{"formula": "Sn3F8", "sg": "C2/m", "xc": "HSE", "theoretical least direct gap [eV]": 4.83}
{"formula": "platinum zirconium selenide Pt2ZrSe6", "sg": "P-3m1", "case": "temperature: 300", "xc": "Boltzmann equation in PET-MAD, on a structure that the potential relaxed and DFT didn't", "mean lattice thermal conductivity at 300 K by the Boltzmann equation in a learned potential [W/(m K)]": 23.06, "mean lattice thermal conductivity with one isotope of each element at 300 K by the Boltzmann equation in a learned potential [W/(m K)]": 24.10, "mean width of the phonons, as a share of their frequency, at 300 K by the Boltzmann equation in a learned potential [%]": 0.9, "share of the lattice thermal conductivity that is tunnelling between modes at 300 K by the Boltzmann equation in a learned potential [%]": 0.0, "share of the heat-carrying phonons' scattering that is by four-phonon collisions at 300 K by the Boltzmann equation in a learned potential [%]": 6, "free path beyond which half of the heat is carried at 300 K by the Boltzmann equation in a learned potential [nm]": 99.4}